3R-indium zinc sulfide, compare: structure; PBEsol against the same structure; energy in PBEsol above the lower structure in its try's report 64 meV per atom
rock-salt tin monoarsenide (No. 225), compare: structure; PBEsol against the same structure; energy in PBEsol above the lower structure in its try's report -53 meV per atom